Simulation summary

| crystal | symmetry | system | functional | remark | highest optical phonon frequency at Γ [1/cm] |
|---|---|---|---|---|---|
| Cd2Mg5Te7 | R3m | - | MACE-MPA-0 (machine-learned potential) | without LO-TO splitting | 250 |
| rhombohedral Ca2IrNi | #160 | on the lattice of Sr2IrNi | r²SCAN+D3(BJ) | without LO-TO splitting | 245 |
| trigonal NaLiTa2S4 | #164 | - | LDA | without LO-TO splitting | 440 |
| tetragonal ScSbSe | #129 | - | HSE06 | without LO-TO splitting | 241 |
| trigonal HfZrS3Te | #156 | - | optB88-vdW | without LO-TO splitting | 324 |
| tetragonal GaAl4P5 | #82 | +0.5% biaxial strain in the (110) plane | r2SCAN | without LO-TO splitting | 439 |
| tetragonal HfZr3Pt2 | #99 | - | HSE06 | without LO-TO splitting | 232 |
| orthorhombic ZnGeO3 | #38 | - | PBEsol | without LO-TO splitting | 818 |